First-principles data

Q: What does r2SCAN+rVV10//rev-vdW-DF2 give for the elementary step Mo(CH₂CHCHCH₂)* + * → Mo(CH₂CHCCH₂)* + H* on Mo(110) (remark: the same calculation in rev-vdW-DF2 missed its lab check)?
A: The activation energy from the adsorbed reactant is 0.96 eV.

Task: estimate the RPBE//rev-vdW-DF2 result for the dissociation of adsorbed HF into adsorbed F and H on Ru(0001) with 3.9 preadsorbed CO per nm² (1.02 nm² cell) (remark: the reactant is unbound in this method, so this means little).
Answer: activation energy from the adsorbed reactant 0.45 eV